DFT results

| formula | system | theory | result |
|---|---|---|---|
| gaseous WO2(OH)2 | name: dihydroxodioxotungsten | ωB97M-V//ωB97X-D3(BJ) | W 5d component of the MO hosting the attached electron after geometry relaxation of the anion 63 %; O 2p component of the MO hosting the attached electron after geometry relaxation of the anion 16 %; W 6s component of the MO hosting the attached electron after geometry relaxation of the anion 13 %; root-mean-square radius of the excess electron's orbital at the optimized anion geometry 1.5 Å |
| gaseous WSF2 | name: difluorosulfidotungsten | ωB97M-V//ωB97X-D3(BJ) | W 5d component of the MO hosting the attached electron after geometry relaxation of the anion 62 %; W 6s component of the MO hosting the attached electron after geometry relaxation of the anion 36 %; root-mean-square radius of the excess electron's orbital at the optimized anion geometry 1.6 Å |
| gaseous WClBr3 | name: tribromochlorotungsten | ωB97M-V//ωB97X-D3(BJ) | W 5d component of the MO hosting the attached electron after geometry relaxation of the anion 70 %; Br 4p component of the MO hosting the attached electron after geometry relaxation of the anion 20 %; Cl 3p component of the MO hosting the attached electron after geometry relaxation of the anion 6 %; root-mean-square radius of the excess electron's orbital at the optimized anion geometry 1.8 Å |
| gaseous WMe4 | name: tetramethyltungsten | ωB97M-V//ωB97X-D3(BJ) | W 5d component of the MO hosting the attached electron after geometry relaxation of the anion 79 %; W 6s component of the MO hosting the attached electron after geometry relaxation of the anion 11 %; H 1s component of the MO hosting the attached electron after geometry relaxation of the anion 7 %; root-mean-square radius of the excess electron's orbital at the optimized anion geometry 1.7 Å |
| gaseous WCl5(OiPr) | name: pentachloro(isopropoxo)tungsten | ωB97M-V//ωB97X-D3(BJ) | W 5d component of the MO hosting the attached electron after geometry relaxation of the anion 64 %; Cl 3p component of the MO hosting the attached electron after geometry relaxation of the anion 33 %; root-mean-square radius of the excess electron's orbital at the optimized anion geometry 1.8 Å |
| gaseous W(PF3)2 | name: bis(trifluorophosphine)tungsten | ωB97M-V//ωB97X-D3(BJ) | W 5d component of the MO hosting the attached electron after geometry relaxation of the anion 82 %; P 3p component of the MO hosting the attached electron after geometry relaxation of the anion 11 %; F 2p component of the MO hosting the attached electron after geometry relaxation of the anion 4 %; root-mean-square radius of the excess electron's orbital at the optimized anion geometry 1.6 Å |
| gaseous WHCl5 | name: pentachlorohydridotungsten | ωB97M-V//ωB97X-D3(BJ) | W 5d component of the MO hosting the attached electron after geometry relaxation of the anion 67 %; Cl 3p component of the MO hosting the attached electron after geometry relaxation of the anion 30 %; root-mean-square radius of the excess electron's orbital at the optimized anion geometry 1.7 Å |
| gaseous WI5 | name: tungsten pentaiodide | ωB97M-V//ωB97X-D3(BJ) | W 5d component of the MO hosting the attached electron after geometry relaxation of the anion 66 %; I 5p component of the MO hosting the attached electron after geometry relaxation of the anion 32 %; root-mean-square radius of the excess electron's orbital at the optimized anion geometry 2.0 Å |
| gaseous W(iPr)Cl5 | name: pentachloro(isopropyl)tungsten | ωB97M-V//ωB97X-D3(BJ) | W 5d component of the MO hosting the attached electron after geometry relaxation of the anion 65 %; Cl 3p component of the MO hosting the attached electron after geometry relaxation of the anion 31 %; share of the attached electron's orbital in the relaxed anion not accounted for by the isolated atoms' occupied shells 4 %; root-mean-square radius of the excess electron's orbital at the optimized anion geometry 1.8 Å |
| gaseous WCpH | name: (cyclopentadienyl)hydridotungsten | ωB97M-V//ωB97X-D3(BJ) | W 5d component of the MO hosting the attached electron after geometry relaxation of the anion 56 %; W 6s component of the MO hosting the attached electron after geometry relaxation of the anion 35 %; share of the attached electron's orbital in the relaxed anion not accounted for by the isolated atoms' occupied shells 5 %; root-mean-square radius of the excess electron's orbital at the optimized anion geometry 1.9 Å |
| gaseous WO2Et2 | name: diethyldioxotungsten | ωB97M-V//ωB97X-D3(BJ) | W 5d component of the MO hosting the attached electron after geometry relaxation of the anion 70 %; O 2p component of the MO hosting the attached electron after geometry relaxation of the anion 10 %; C 2p component of the MO hosting the attached electron after geometry relaxation of the anion 6 %; W 6s component of the MO hosting the attached electron after geometry relaxation of the anion 6 %; root-mean-square radius of the excess electron's orbital at the optimized anion geometry 1.6 Å |
| gaseous WO(OMe)2 | name: dimethoxooxotungsten | ωB97M-V//ωB97X-D3(BJ) | W 5d component of the MO hosting the attached electron after geometry relaxation of the anion 80 %; O 2p component of the MO hosting the attached electron after geometry relaxation of the anion 8 %; W 6s component of the MO hosting the attached electron after geometry relaxation of the anion 6 %; root-mean-square radius of the excess electron's orbital at the optimized anion geometry 1.4 Å |
| gaseous WI3 | name: tungsten triiodide | ωB97M-V//ωB97X-D3(BJ) | W 5d component of the MO hosting the attached electron after geometry relaxation of the anion 62 %; I 5p component of the MO hosting the attached electron after geometry relaxation of the anion 32 %; root-mean-square radius of the excess electron's orbital at the optimized anion geometry 2.1 Å |